First-principles data

monoclinic HfO2 (P21/c), Ti on Hf's site next to Y on Hf's site, charge -1 by DFT (r2SCAN) (remark: such values missed their lab check, which had only other elements) -> initial-state ΔBE(Hf 4f) vs. defect-free crystal (single atom at r = 3.1 Å from defect center) -0.17 eV, initial-state ΔBE(Hf 4f) vs. defect-free crystal (single atom at r = 4.2 Å from defect center) -0.29 eV